First-principles data

Li2Mo(PO4)2 (space group Cc)
functional: r2SCAN+U
distance between the nearest phosphorus and oxygen atoms: 1.51 Å
distance between the nearest lithium and oxygen atoms: 1.85 Å
distance between the nearest molybdenum and oxygen atoms: 1.96 Å

Mg2RhGeSi (space group C2/m)
functional: r²SCAN
distance between the nearest rhodium and silicon atoms: 2.34 Å
NN Ge–Ge separation: 2.50 Å
distance between the nearest magnesium and germanium atoms: 2.79 Å
distance between the nearest magnesium and silicon atoms: 2.81 Å